First-principles data

compound, space group, case, theory, result, experiment
WVN2, P-3m1, -, PBEsol, formation energy per atom -0.88 eV per atom, -
Cd8Se3Te5, Pm, Pm order with 54% unlike pairs, LDA, calculated energy gap 0.29 eV, -
cubic Ti₃HfC₄, P4̄3m, -, PET-OMAD-S (machine-learned potential), longitudinal sound speed in the polycrystalline material 6.276 km s⁻¹; transverse sound velocity vt of the polycrystalline aggregate 2.886 km s⁻¹; elastic-constant Debye temperature TD 406.3 K, -
Cu2ZnSnS4, I-4, +3% biaxial strain in the (001) plane, r2SCAN, lattice parameter a 5.575 angstrom; unit-cell edge length c 10.41 angstrom; calculated density 4.509 g cm⁻³; ⟨dNN⟩ 2.342 angstrom; minimum distance from Sn to its nearest neighbors 2.450 angstrom; maximum distance from Sn to its first-shell neighbors 2.450 angstrom, "unstrained Cu2ZnSnS4 (I-4): a = 5.434, c = 10.856 Å (single crystal, stoichiometric); unstrained Cu2ZnSnS4 (tetragonal, I-4): density 4.49 g/cm³"